Calculated properties

According to DFT-HSE06, Cu₇MgMo₃O₂₀S (Pm, monoclinic) (remark: the magnetic order is undecided) has a magnetic moment of 0.03 μB/atom.
According to DFT-HSE06, Rh₂Te₃O₉ (P6₃/m, hexagonal) has a calculated minimum direct band gap of 3.34 eV.
According to r2SCAN+rVV10, Tl2NbSe2 (R3m) has a volumetric mass density of 9.03 g/cm³, a cohesive energy of 4.02 eV atom⁻¹ and an electronic density of states at the Fermi level N(E_F) of 0.443 per eV per atom.
According to r2SCAN+rVV10, TaLi₁₁CsSb₃S₁₆ (P1̄, triclinic) has a magnetic moment of 0.00 μB/atom.